We ran PBE on Y2GeIBr (#156) and found that its net spin moment is 0.00 μB/atom.
When La2FeGe6 (#38) is calculated with r2SCAN, the calculated density is 6.52 g/cm3, the energy relative to competing phases is 92 meV atom⁻¹, the energy of cohesion is 4.40 eV atom⁻¹ and the total DOS at the Fermi energy is 0.46 per eV per atom.